* rutile germania [P4_2/mnm], He_i diffusion, path: the lowest for long-range travel along one line, charge 0: PBEsol (remark: not checked against measurements) migration barrier 0.15 eV, migration volume (positive if pressure raises the barrier) 0.5 Å³, slope of the migration barrier with tensile biaxial strain in the (001) plane -19 meV/%, slope of the migration barrier with tensile strain under uniaxial stress along [100] -5 meV/%